DFT results

We ran PBEsol on the (11-20) surface of MnFe2Ni (space group P3m1) (7.3 Å film) (remark: doubtful) and found that its net moment is 1.03 μB/atom.